Computed values

Q: What does PW91 give for trigonal indium aluminum gallium nitride In<sub>3</sub>Al<sub>5</sub>GaN<sub>9</sub> [P3, trigonal] (dopants far apart) (remark: doubtful: it includes the strain energy of another functional's geometry)?
A: The pair interaction energy E<sub>int</sub> (negative values indicate attraction) is 0.010 eV.